Simulation summary

With r2SCAN, we obtain for Ta vacancy in amorphous Ta$_{75}$Si$_{25}$ (arithmetic mean over sites) (remark: not checked against measurements; a learned potential made the glass; sites were chosen for an easy hop of the host's atom) an activation barrier for an adjacent Ta atom to fill the vacancy of 0.48 eV.

With PBEsol on r2SCAN geometries, we obtain for Ta vacancy in amorphous Ta$_{39}$Al$_{14}$N$_{47}$ (arithmetic mean over sites) (remark: not checked against measurements; a learned potential made the glass; sites were chosen for an easy hop of the host's atom) an activation barrier for an adjacent Ta atom to fill the vacancy of 1.51 eV.